DFT results

compound & space group & system & functional & remark & result \\
\hline
4H-CSi & - & Ti–Cl defect pair (Ti_{Si}–Cl_{C}), 4H polytype, charge 0, spin 1/2, on the quasi-cubic site of C and the quasi-cubic site of Si, about Cs symmetry, nucleus: Si with 4 C at 1.84 to 1.94 Å, 2.7 Å from the atom with the most spin, mean of 2 alike & r2SCAN on HSE06 geometries & the ground state is unsure; the isotropic part lacks core polarization & Si-29 contact hyperfine constant -25.2 MHz; anisotropic HF interaction constant b for ²⁹Si (defined by A∥ = a + 2b) -1.19 MHz \\
palladium cluster (n = 3) on a bare RuAl(110) substrate & - & most stable cluster geometry obtained, surface reaction not included & r2SCAN+rVV10 & this method missed its lab check; the program warned about an electronic state; the slab's magnetism may be an artefact; this method wrongly makes the bulk metal magnetic & energy per atom relative to the bulk metal 0.06 eV \\
diffusion of the interstitial F along the Σ5 (310)[001] symmetric tilt grain boundary in CsCl-type IrAl & - & - & DFT (PBEsol) & not checked against measurements & migration barrier along [001] 0.60 eV; migration barrier along [1-30] 3.39 eV; lowest activation energy for migration along the boundary minus that in the bulk 0.21 eV; migration barrier in the easiest direction minus the bulk's, plus the segregation energy -3.45 eV \\
amorphous In-Zn oxide (In:Zn = 5:1) & - & In atom (bonded to 5 O; 2.32 Å from the defect) at an O vacancy holding two H (charge +2; as one H on metal and a hydroxyl; the missing O was bonded to 3 In; nearest metals In at 2.0 Å, In at 2.1 Å, In at 2.3 Å, Zn at 3.4 Å and In at 3.6 Å) & HSE06 on r2SCAN geometries & such values missed their lab check, which had only other elements; a learned potential made the glass & ¹¹⁵In NMR quadrupolar coupling parameter C_Q 406 MHz \\
indium gallium zinc oxide InGaZnO4 & P2/m & Si–N defect pair (Si_{Ga}–N_{O}), ordered cation arrangement, at the O site with 2 Ga and 2 Zn nearest neighbours, mean distance 2.03 Å, net magnetization 0 μB in charge state +2 and 1 μB in charge state +1, metastable structure in charge state +2 & DD-r2SCAN & - & (2+/1+) defect level above the top of the valence band 0.36 eV; (2+/1+) defect level below the bottom of the conduction band 3.72 eV \\
H adatom on Co/Si-terminated CoSi(100) with 6.8 CH3 per nm² preadsorbed & - & cell cross-section 1.17 nm^2 & r2SCAN+rVV10//rev-vdW-DF2 & the same calculation in rev-vdW-DF2 missed its lab check on clean surfaces; the slab's lower magnetic state isn't used & ΔE_form, H2(g) reference -0.35 eV; adsorption energy difference from the bare surface (positive if weaker) -0.07 eV \\
freestanding (010)-oriented film of θ-phase Al2O3 (C2/m, 7 cation layers thick) & - & indexed with a = 11.8 Å, b = 2.9 Å, c = 5.6 Å, no adsorbates & r2SCAN+rVV10 & not checked against measurements & surface formation energy (mean of both faces) 2.2 J/m² \\
Mo(N(CH3)2)4 adsorbed on Mo(321) precovered with 10.8 NH per nm² & - & cell cross-section 1.67 nm^2 & RPBE//rev-vdW-DF2 & the same calculation in rev-vdW-DF2 missed its lab check on clean surfaces; an adsorbed state may be short-lived; it binds differently on the clean surface & adsorption energy difference from the bare surface (positive if weaker) 1.32 eV \\
CH3C(CH2)OH* on W(110) & - & - & rev-vdW-DF2 & this method missed its lab check on binding energies & ΔG of adsorption at 200 °C and a pressure of 10 Pa, harmonic adsorbate model -0.71 eV; ΔG of adsorption at 300 °C and a pressure of 10 Pa, harmonic adsorbate model -0.42 eV; ΔG of adsorption at 400 °C and a pressure of 10 Pa, harmonic adsorbate model -0.13 eV \\
SiBr4 + CH3CH(CH3)OH → SiBr3OCH(CH3)2 + HBr (gas-phase protonolysis) & - & - & r2SCAN-D4//ωB97X-D3(BJ) & the same calculation in ωB97M-V missed its lab check on activation energies; part of the path wasn't followed, so the barrier may be higher & enthalpy barrier at 298 K with respect to the free reactants on the singlet potential energy surface 39.7 kJ/mol \\
CCHCHC on CO-precovered Rh(111) (4.0 CO/nm²) & - & cell cross-section 1.01 nm^2 & rev-vdW-DF2 & this method missed its lab check on clean surfaces & formation energy with CH4(g) and H2(g) as reference states 3.98 eV; adsorption energy difference from the bare surface (positive if weaker) 0.01 eV \\
clean monoclinic HfO2(001) slab & - & F atom (bonded to N, and to Hf of the surface) of intact adsorbed NF3, 0.95 nm⁻² coverage & PBEsol ΔSCF on r2SCAN+rVV10 geometries & its lab check passed, but had no case like this; the surface is metastable, as it has a lower form; at best metastable, as a reacted form is lower; less sure, as electrons probably drifted into a level that the hole pulls down & F 1s binding energy (referenced to the vacuum level of the adsorbate-free surface, calibrated to one measured line) 692.84 eV \\
nickel silicide Ni2Si & Pnma & Br in an interstitial position, lowest-energy site, Br referenced to gas-phase Br2 & RPBE on rescaled r2SCAN geometries & not checked against measurements; the whole cell distorts with the interstitial, so it may depend much on the cell's size; the small cell strains the interstitial, raising its energy & heat of solution without zero-point correction 7.08 eV; dissolution energy with r2SCAN zero-point correction 7.10 eV \\
SiMe3Cl adsorbed on AlN(10-10), with one OH on each top Al and one H on each top N & - & coverage 1.08 per nm², intact & r2SCAN+rVV10 & the surface is metastable, as it has a lower form & deformation energy of the surface 0.06 eV; deformation energy of the adsorbate 0.01 eV; interaction energy of the deformed adsorbate and surface -0.55 eV; nonlocal dispersion contribution to the adsorption energy -0.31 eV \\
amorphous multicomponent oxide with In, Ga and Zn cations in a mole ratio of 1:2:1 & - & O atom (bonded to 1 In and 2 Ga; to 2 In and 2 Ga without the defect; 3.35 Å from the defect) at an O vacancy (charge +2; the missing O was bonded to 1 In and 2 Ga; nearest metals Ga at 2.1 Å, Ga at 2.3 Å, In at 3.2 Å, In at 3.4 Å and Ga at 3.5 Å) & DFT (r2SCAN) & not checked against measurements; a learned potential made the glass; the structure isn't a minimum in HSE06; includes a lasting rearrangement of the glass; without the cell's charged background, about 0.2 eV higher per unit of positive charge; with the core hole its sign may differ & initial-state O 1s core-level shift (CLS) from the mean O binding energy in the defect-free film 0.41 eV; change in the atom's initial-state O 1s binding energy on introducing the defect -0.26 eV \\
amorphous In-Ga oxide (In:Ga = 3:1) & - & O atom (bonded to 3 In and 1 Ga; to 2 In and 2 Ga without the defect; 3.59 Å from the defect) at an O vacancy holding one H (charge +1; as H on metal; the missing O was bonded to 2 In and 2 Ga; nearest metals Ga at 1.9 Å, In at 2.3 Å, Ga at 2.4 Å, In at 2.5 Å and Ga at 3.4 Å) & HSE06 on r2SCAN geometries & such values missed their lab check; a learned potential made the glass; the structure isn't a minimum in HSE06; includes a lasting rearrangement of the glass & ¹⁷O C_Q -3.23 MHz \\